Ge (Fd-3m) with As on 0.781% of the Ge sites (3.4×10²⁰ cm⁻³), periodic array of neutral dopants, at the undoped r2SCAN lattice, no spin-orbit coupling, conduction band edge taken at L / TASK on r2SCAN geometries (remark: not checked against measurements) / position of the Γ conduction-band minimum relative to Ec before doping -0.077 eV / doping-induced change in the conduction valley offset EΓ − Ec -0.016 eV / conduction valley offset ΔEΔ from the band edge at k/kX = 0.81 in the undoped crystal 0.439 eV / Δ(E_valley − Ec), doped minus undoped, for the CB valley at 0.81 of Γ→X -0.005 eV
Fd-3m germanium host with tin impurities at 3.12% occupancy of the Ge site (1.4×10²¹ cm⁻³), neutral dopants on a regular lattice, r2SCAN cell of the dopant-free crystal, SOC off, L valley used for the CBM / DFT (r2SCAN) (remark: not checked against measurements) / position of the Γ conduction-band minimum relative to Ec before doping -0.062 eV / doping-induced change in the conduction valley offset EΓ − Ec 0.020 eV / conduction valley offset ΔEΔ from the band edge at k/kX = 0.81 in the undoped crystal 0.346 eV / Δ(E_valley − Ec), doped minus undoped, for the CB valley at 0.81 of Γ→X -0.035 eV
Ge (Fd-3m) with C on 1.85% of the Ge sites (8.1×10²⁰ cm⁻³), periodic array of neutral dopants, at the undoped r2SCAN lattice, no spin-orbit coupling, conduction band edge taken at L / DFT (r2SCAN) (remark: not checked against measurements; the doped cell is a semimetal) / position of the Γ conduction-band minimum relative to Ec before doping -0.061 eV / conduction valley offset ΔEΔ from the band edge at k/kX = 0.81 in the undoped crystal 0.346 eV / Δ(E_valley − Ec), doped minus undoped, for the CB valley at 0.81 of Γ→X 0.171 eV
c-Ge (Fd-3m) at a substitutional Te doping level of 2.0×10²⁰ cm⁻³ (atomic fraction 0.463%), neutral dopants on a regular lattice, r2SCAN cell of the dopant-free crystal, SOC off, L valley used for the CBM / TASK on r2SCAN geometries (remark: not checked against measurements; its carriers are neither clearly free nor bound) / position of the Γ conduction-band minimum relative to Ec before doping -0.077 eV / conduction valley offset ΔEΔ from the band edge at k/kX = 0.81 in the undoped crystal 0.439 eV / Δ(E_valley − Ec), doped minus undoped, for the CB valley at 0.81 of Γ→X 0.016 eV
Fd-3m germanium host with phosphorus impurities at 3.12% occupancy of the Ge site (1.4×10²¹ cm⁻³), neutral dopants on a regular lattice, r2SCAN cell of the dopant-free crystal, SOC off, L valley used for the CBM / TASK on r2SCAN geometries (remark: not checked against measurements) / position of the Γ conduction-band minimum relative to Ec before doping -0.077 eV / doping-induced change in the conduction valley offset EΓ − Ec -0.084 eV / conduction valley offset ΔEΔ from the band edge at k/kX = 0.81 in the undoped crystal 0.439 eV / Δ(E_valley − Ec), doped minus undoped, for the CB valley at 0.81 of Γ→X 0.016 eV
c-Ge (Fd-3m) at a substitutional B doping level of 2.0×10²⁰ cm⁻³ (atomic fraction 0.463%), neutral dopants on a regular lattice, r2SCAN cell of the dopant-free crystal, SOC off, L valley used for the CBM / LAK on r2SCAN geometries (remark: not checked against measurements) / position of the Γ conduction-band minimum relative to Ec before doping 0.032 eV / doping-induced change in the conduction valley offset EΓ − Ec -0.004 eV / conduction valley offset ΔEΔ from the band edge at k/kX = 0.81 in the undoped crystal 0.301 eV / Δ(E_valley − Ec), doped minus undoped, for the CB valley at 0.81 of Γ→X 0.004 eV
c-Ge (Fd-3m) at a substitutional In doping level of 8.1×10²⁰ cm⁻³ (atomic fraction 1.85%), neutral dopants on a regular lattice, r2SCAN cell of the dopant-free crystal, SOC off, L valley used for the CBM / HSE06 on r2SCAN geometries (remark: not checked against measurements) / position of the Γ conduction-band minimum relative to Ec before doping -0.035 eV / doping-induced change in the conduction valley offset EΓ − Ec 0.001 eV / conduction valley offset ΔEΔ from the band edge at k/kX = 0.81 in the undoped crystal 0.318 eV / Δ(E_valley − Ec), doped minus undoped, for the CB valley at 0.81 of Γ→X -0.016 eV
c-Ge (Fd-3m) at a substitutional Te doping level of 6.8×10²⁰ cm⁻³ (atomic fraction 1.56%), neutral dopants on a regular lattice, r2SCAN cell of the dopant-free crystal, SOC off, L valley used for the CBM / LAK on r2SCAN geometries (remark: not checked against measurements) / position of the Γ conduction-band minimum relative to Ec before doping 0.032 eV / doping-induced change in the conduction valley offset EΓ − Ec 0.029 eV / conduction valley offset ΔEΔ from the band edge at k/kX = 0.81 in the undoped crystal 0.301 eV / Δ(E_valley − Ec), doped minus undoped, for the CB valley at 0.81 of Γ→X -0.085 eV